formula & case & functional & remark & energy of a hydroxyl group with two neighbouring trapped electrons, referenced to the hydride (net charge -1) [eV] \\
\hline
H at an interstitial site in a-SnO$_{2}$ & averaged over sites & DD-PBE0 & a learned potential made the glass; not checked against measurements; some of its traps are shallow in r2SCAN, and may ionise in a larger cell & -1.28 \\
interstitial H in amorphous In-Al-Zn oxide (In:Al:Zn = 3:1:2) & mean over sites & HSE06 hybrid DFT & a learned potential made the glass; not checked against measurements; some of its traps are shallow in r2SCAN, and may ionise in a larger cell & -0.58 \\